{"formula": "Cl6CuPt", "sg": "C2/m", "xc": "HSE06", "computed band gap [eV]": 1.63}